Calculated properties

compound & symmetry & theory & result & observed \\
\hline
HoBi & Fm-3m & DFT-PBEsol & mean linear thermal expansion coefficient at room temperature (full QHA, PBEsol) 11.7 ppm/°C; fraction of the positive expansion contribution compensated by NTE modes (mode Grüneisen parameter γ$_i$ < 0) at room temperature, calculated with PBEsol 1 % & linear thermal expansion coefficient = 10.5 10⁻⁶/K (300 K) \\
Th2CN & R-3m & DFT-PBEsol & mean linear thermal expansion coefficient at room temperature (full QHA, PBEsol) 5.5 ppm/°C; fraction of the positive thermal expansion canceled by negative-Grüneisen modes at room temperature (PBEsol) 0.0 %; isochoric thermal pressure coefficient γ$_V$ (PBEsol, 300 to 1000 K) 2.75 MPa/K & - \\